Calculated properties

Ga2InN3 (No. 119) by GGA-PBEsol (remark: without LO-TO splitting) → top zone-centre optical mode 643 1/cm
scandium orthotantalate (No. 36), (001)-plane biaxial strain: +2% by GGA-PBEsol → average volume per atom 13 Å^3/atom
BaMn2As2 (I4/mmm) by GGA-PBEsol (remark: not the ground state) → magnetization M 0.7 μB per atom
Ge2SbInTe5 (P3m1), P3m1 order with 10% unlike pairs by r²SCAN+rVV10 → D(E) averaged from about 0.4 eV below to about 0.4 eV above EF 0.307 states/eV per atom, ΔE relative to the P3m1 ordered structure (20% unlike pairs) 7.596 meV/atom